Simulation summary

## MoNi15Si24 [P3m1], (20-21) surface, no spin
r²SCAN results
E_surf: 1.64 J m-2